bare α-Al2O3 (0001) substrate, surface Al atom (bonded to 6 O; 0.7 Å below the adsorbate-free surface's top heavy atom) beside the adsorbed product of the step SiMe2(NMe2)2 → SiMe2(NMe2)* + NMe2*, θ = 0.73 nm⁻² | PBEsol ΔSCF on r2SCAN+rVV10 geometries (remark: its lab check passed, but had no case like this; the product may have lower forms) | EB(Al 2p3/2) − EB(substrate Al 2p3/2) 0.18 eV